DFT results

[DFT (PBEsol)] beryllium zinc sulfide Be2Zn5S7 (R3m): B0 = 83 GPa
[BEEF-vdW] Sc4Ag2MgAl (R-3m): mean density of states in a window of roughly ±0.2 eV centred on EF = 1.125 states/eV per atom
[HISS] Cu2CoSn intermetallic (F-43m), at the lattice parameters of Au2CoSn: total magnetic moment per atom = 0.49 μ_B/atom
[optB88-vdW] hafnium tin selenide Hf2SnSe6 (P-31m): atomic volume = 26.0 Å^3/atom